DFT results

* BaHf2SnSe2S4 (Pmn2_1): r²SCAN+rVV10 ρ_calc 6.14 g/cm3, E_hull (compound itself excluded from the hull) 46 meV/atom, E_coh 5.32 eV atom⁻¹
* LuHO (F-43m): r2SCAN ρ_calc 9.38 g/cm3, E_hull (compound itself excluded from the hull) -21 meV/atom, E_coh 5.64 eV atom⁻¹
* Sc5PdGe2 (Cmcm): revTPSS ρ_calc 4.99 g/cm3, DOS at EF 0.56 per eV per atom
* Ba2SnTe4 (Ama2): r²SCAN+rVV10 ρ_calc 5.34 g/cm3, E_hull (compound itself excluded from the hull) 20 meV/atom, E_coh 3.86 eV atom⁻¹
* In3Zr9N10 (R-3m): r2SCAN ρ_calc 7.00 g/cm3, E_hull (compound itself excluded from the hull) 33 meV/atom, E_coh 6.44 eV atom⁻¹, DOS at EF 0.20 per eV per atom
* Hf2ZrAl (I4/mmm): r2SCAN ρ_calc 9.54 g/cm3, E_hull (compound itself excluded from the hull) 58 meV/atom, E_coh 5.74 eV atom⁻¹, DOS at EF 1.07 per eV per atom
* Cs3Ba2TaO6 (C2/m): r²SCAN+rVV10 ρ_calc 6.58 g/cm3, E_hull (compound itself excluded from the hull) 29 meV/atom, E_coh 5.25 eV atom⁻¹
* WO3 (P212121): r²SCAN+U ρ_calc 5.71 g/cm3 [observed: WO3 (P21/c): density 7.16 g/cm³ (specific gravity)]